ωB97M-V/SMD//B3LYP-D4 with no outer waters run on aqueous-phase [ReO3(H3SiO4)(H2O)2], distorted octahedral, singlet, ligand bound by 1 O, protonated at O ×3; ligand, in any protonation state: silicate finished: IAO-derived charge on the rhenium atom = 2.21 e, IAO-derived net charge of bound H3SiO4 = -0.47 e, mean IAO partial charge per oxo oxygen = -0.66 e, average H2O ligand charge (IAO) = 0.12 e, IAO partial charge of the most positively charged hydrogen atom = 0.438 e